Calculated properties

compound  space group  method  λ_dip (reflectance) [nm]  reflectivity at the dip wavelength [%]
V3CrMn2  P4/mmm, No. 123  r²SCAN  670  48